Computed values

Sn₈AgAu₆ (No. 148), (0001) surface plane, 12.5 Å film by N12 → electron work function 3.82 eV
Zr₂O, (010)-oriented film, about 8 Å thick by PBEsol+U → electron work function 3.82 eV
InZnRhSr (No. 160), (112̄0) surface plane, 4.4 Å film by optPBE-vdW → electron work function 3.28 eV
Ni₈Ta₅ (No. 166), (101̄1) surface plane, 8.1 Å film by r2SCAN+rVV10 → electron work function 4.66 eV